First-principles data

formula; symmetry; system; method; remark; result
N2 W1 Y1(001) surface; Pnma, orthorhombic; 15.6 Å thin film; HISS; doubtful: it includes the strain energy of another functional's geometry; surface energy 2.62 J/m²
Cu1 Hf1 S3 Tl1; Cmcm, orthorhombic; -; DFT-PBEsol; -; volume 20.4 Å³ per atom
Au1 Ni2 Sn2(11-20) surface; P3m1, trigonal; 6.4 Å thin film; DFT-PBEsol; doubtful; density of states within about 0.2 eV of the Fermi level 0.627 states/eV per atom
Ni2Cu4Sn7Sb; Pm; -; PET-OMat-S (machine-learned potential); -; "shear modulus (Hill average) 26.17 GPa; Young's modulus (Hill average) 70.67 GPa; highest zone-centre vibration of the computed cell 227.7 cm⁻¹; Poisson's ratio (Hill average) 0.350; longitudinal speed of sound in a polycrystal 3.811 km/s; transverse speed of sound in a polycrystal 1.830 km/s"
Fe2 O7 P2; C2/m, monoclinic; Si replacing P, 1/6 substitution; optB86b-vdW; -; "net spin moment of the cell 25 μB; largest spin moment on one atom 3.731 μB"
Fe1 Ta1 V1; Imma, orthorhombic; -; DFT-PBEsol; -; bulk modulus 248 GPa
Mo3 Nb4 W2; P-3m1, trigonal; Hf replacing Nb (14-fold site), 1/16 substitution; DFT (r2SCAN); -; substitution energy 0.32 eV
Pt1 Te5; P2/m, monoclinic; -; N12; -; density of states within about 0.4 eV of the Fermi level 0.335 states/eV per atom
Zr2Ta2WC5; Cm; -; DFT (r2SCAN); -; density of states within about 0.4 eV of the Fermi level 0.283 states/eV per atom
As2 Ge2 K1 Na1(11-20) surface; P3m1, trigonal; 3.8 Å thin film; HSE03; -; electron affinity 2.12 eV
Ba2 Ga1 Nb1 O6; P4/mmm, tetragonal; N replacing O (next to 1 Ga and 1 Nb), 1/24 substitution; DFT (r2SCAN); -; "calculated widest gap near the Fermi level 1.014 eV; calculated gap between filled and empty levels 0.000 eV"
Au1 In2 La3 Mg3(10-10) surface; P-62m, hexagonal; 6.6 Å thin film; PET-OMat-S (machine-learned potential); -; surface energy 0.86 J/m²
Mg1 Pd14 Sb1; P4/mmm, tetragonal; Cd replacing Pd (site 1 of 5), 1/28 substitution; DFT-PBEsol; -; substitution energy -0.96 eV
Ag2 O6 P1 V1; C2/m, monoclinic; -; DFT-PBEsol; doubtful; hole mass (harmonic mean over directions) 2.832 m_e
O4 Pb3; Pbam, orthorhombic; Co replacing Pb (site 1 of 2), 1/12 substitution; DFT (r2SCAN); -; "lattice constant a 6.918 Å; lattice constant b 9.781 Å; lattice constant c 3.366 Å; mean distance from the doped site to its 6 nearest neighbours 1.933 Å; change in volume per atom -4.572 %"
Se2 Te1; C2/m, monoclinic; -; HSE06+D3; doubtful: it relaxed to a cell whose proportions differ from the given one's by over 8%; volume 29.4 Å³ per atom
tetragonal BaWO4; -; Mn replacing W, 1/4 substitution; BEEF-vdW; doubtful: it includes the strain energy of another functional's geometry; substitution energy 3.87 eV
O2 Si1; C2/m, monoclinic; Ga replacing Si (site 2 of 3), 1/12 substitution; MACE-MPA-0 (machine-learned potential); -; substitution energy 4.39 eV
Al1 Au2 Zn2(100) surface; Cmc21, orthorhombic; 8.7 Å thin film; PET-OMat-S (machine-learned potential); -; surface energy 0.89 J/m²
Ni1 Pd1 Zn10; Imm2, orthorhombic; -; DFT (r2SCAN); -; formation energy -0.18 eV per atom
In1 Mg1 Pd1 Ti1; P4mm, tetragonal; neutral Mg monovacancy, 32-atom simulation cell, with respect to the elemental phases; N12; doubtful: it includes the strain energy of another functional's geometry; formation energy 1.57 eV
Hf1 Nb1 O8 V2; Cm, monoclinic; Ta replacing vanadium (6-fold site), 1/6 substitution; DFT (r2SCAN); -; "lattice constant a 12.64 Å; lattice constant b 3.887 Å; lattice constant c 6.707 Å; mean distance from the doped site to its 6 nearest neighbours 2.013 Å; change in volume per atom 2.045 %"
Fe2PdNi6; -; (001) film, about 7 Å thick (on the ordered crystal's own axes), with Pt for the outermost Ni; DFT-PBEsol; -; "mean distance to the nearest neighbour 2.491 Å; height between the outermost atoms 6.548 Å; distance from a replaced site to the nearest atom of the rest of the film 2.503 Å"
Pd1 Sr1 Te1(110) surface; I41md, tetragonal; 18.8 Å thin film; r2SCAN+rVV10; -; electron affinity 3.22 eV